Calculated properties

Formula & Space group & Functional & Remark & Energy of mixing from AgIn2 and AuIn2 in the I4/mcm structure [meV/atom] \\
\hline
AgAuIn$_{4}$ & I422, No. 97 & WC & doubtful: it includes the strain energy of another functional's geometry & -6.137 \\